First-principles data

1. amorphous SiO2 with 4.1 OH per nm², reaction Mo(cht)(CO)3 → Mo(cht)(CO)2* + CO (Mo(cht)(CO)3 = tricarbonyl(cycloheptatriene)molybdenum), 1.45 nm² cell, gas at 10 Pa: transition-state theory on HSE06-D3(BJ)//r²SCAN+rVV10 (remark: not checked against measurements; one patch of a glass that a learned potential made; the slab has a lower form) log10(k_des/s⁻¹) of the gaseous product at 250 °C 13.0